Simulation summary

When Sb2Se (I41/amd, #141) is calculated with PET-OMAD-S (machine-learned potential), the lowest optical phonon at the zone centre (negative if imaginary) is 36.46 cm⁻¹.
We ran PBEsol on HfZrO4 (P21, #4) (+3% biaxial strain in the (010) plane, other dimensions held) and found that its energy relative to the unstrained cell is 28.44 meV/atom and its mean in-plane stress, positive in tension is 12.39 GPa.
When ZrWSi4 (F222, #22) is calculated with PBEsol, the energy of formation is -0.48 eV per atom.
When Li2RhScO4 (P-3m1) is calculated with AM05, the volume is 12.1 Å³ per atom.